formula	symmetry	functional	remark	result
orthorhombic ordered Ba1.5Sr0.5Ge	Ibam, no. 72	r²SCAN with spin–orbit coupling	The undoped crystal's own electrons and holes change the coefficient by 10 μV/K or more up to 10¹⁹ per cm³ at 300 K, up to 10¹⁹ at 600 K and up to 10²⁰ at 900 K, and the second set's often at heavier doping and lower temperature too. Those values, of which some even have their sign reversed, hang on the gap, and on giving electrons and holes the same relaxation time. r2SCAN usually makes a gap too narrow. HSE06 gives these bands a gap of 0.24 eV	intrinsic a-axis thermopower at 900 K -16 uV/K
orthorhombic ordered Ba1.5Sr0.5Si	Pmc21, no. 26	r²SCAN with spin–orbit coupling	The undoped crystal's own electrons and holes change the coefficient by 10 μV/K or more up to 10¹⁹ per cm³ at 600 K and up to 10²⁰ at 900 K, and the second set's often at heavier doping and lower temperature too. Those values, of which some even have their sign reversed, hang on the gap, and on giving electrons and holes the same relaxation time. r2SCAN usually makes a gap too narrow. HSE06 gives these bands a gap of 0.60 eV	intrinsic b-axis thermopower at 900 K -161 uV/K
tetragonal ZrCuSiAs	P4/nmm, no. 129	HSE06 with spin–orbit coupling	-	intrinsic S at 300 K -6 uV/K
orthorhombic CuCoZrS4	Imma, no. 74	HSE06 with spin–orbit coupling	-	intrinsic a-axis thermopower at 600 K -238 uV/K; intrinsic a-axis thermopower at 900 K -140 uV/K; intrinsic b-axis thermopower at 600 K -415 uV/K; intrinsic b-axis thermopower at 900 K -191 uV/K; undoped c-axis Seebeck coefficient at 600 K 352 uV/K; undoped c-axis Seebeck coefficient at 900 K 269 uV/K